Within rev-vdW-DF2, hexagonal SnSeTe (space group #187) is found to have a mass per unit volume of 6.387 g/cm3, a ⟨dNN⟩ of 2.981 Å, an a-axis length of 4.029 Å, a length of lattice vector c of 12.03 Å and an average Sn-site bond length (6 nearest neighbors) of 2.981 Å.
Within DFT-LDA, tetragonal SrSnO2 (space group #99) (remark: without LO-TO splitting) is found to have a highest-frequency Γ mode without LO–TO splitting of 370 1/cm.